{"compound": "hydroxylated (-111) surface of monoclinic HfO2 with 2.3 terminal and 2.3 bridging OH groups per nm²", "system": "surface O atom (bonded to 3 Hf, and to Al of the adsorbate; 1.1 Å below the adsorbate-free surface's top heavy atom) beside intact adsorbed AlMeCl2, adsorbate coverage of 0.76 per nm²", "method": "r2SCAN+rVV10", "remark": "a bond of the surface opens", "length of the shortest oxygen–hafnium bond [Å]": 2.20, "longest O–Hf bond [Å]": 2.35, "O–Al bond length to the adsorbate [Å]": 1.92}